Simulation summary

| compound | space group | system | method | result |
|---|---|---|---|---|
| Ti2Si3Nb2C7 | Cm | W-on-Nb substitution (WNb) (site 2 of 2), 1 in every 6 substituted | SG4 | average DOS within approximately ±0.4 eV of the Fermi level 0.311 states/eV per atom |
| TiIrGa5 | P4/mmm | Sn-on-Ga substitution (SnGa) (11-fold site), 1 in every 20 substituted | DFT (PBEsol) | average DOS within approximately ±0.4 eV of the Fermi level 0.434 states/eV per atom |
| Y4AsSe3 | Pm-3m | - | r2SCAN+D3(BJ) | average DOS within approximately ±0.4 eV of the Fermi level 0.430 states/eV per atom |
| Mn2CoPdNi4 | Pmmm | - | r2SCAN meta-GGA | average DOS within approximately ±0.4 eV of the Fermi level 0.611 states/eV per atom; spin polarization near EF -41.87 %; highest spin magnetic moment among all atomic sites 3.739 μB |
| Pt3Al | I4/mcm | - | AM05 | average DOS within approximately ±0.4 eV of the Fermi level 0.514 states/eV per atom |
| LaPt4Ag | F-43m | - | BLYP | average DOS within approximately ±0.4 eV of the Fermi level 0.631 states/eV per atom |
| Ba2ScZrO6 | Fm-3m | - | DFT-LDA | average DOS within approximately ±0.4 eV of the Fermi level 0.722 states/eV per atom |
| ordered SrRhGe0.5Si0.5 | P4mm | neutral Si interstitial (Si(i)), periodic cell with 24 atoms | vdW-DF3-opt2 | average DOS within approximately ±0.4 eV of the Fermi level 0.463 states/eV per atom |
| RhCu2Al4 | Cmmm | Mn-on-Cu substitution (MnCu), 1 in every 8 substituted | r2SCAN meta-GGA | average DOS within approximately ±0.4 eV of the Fermi level 0.278 states/eV per atom |
| IrCo | I4_1/amd | neutral Ir-on-Co antisite (IrCo), periodic cell with 36 atoms | DFT (PBEsol) | average DOS within approximately ±0.4 eV of the Fermi level 1.245 states/eV per atom; spin polarization near EF -12.92 %; total spin magnetic moment of the cell 13.8 μB; highest spin magnetic moment among all atomic sites 1.069 μB |
| CV2 | P-3m1 | Sn substituting for V, 1 in 18 | r2SCAN+SOC | average DOS within approximately ±0.4 eV of the Fermi level 0.520 states/eV per atom |
| Ta7V6 | R-3m | - | HSE12 | average DOS within approximately ±0.4 eV of the Fermi level 0.585 states/eV per atom |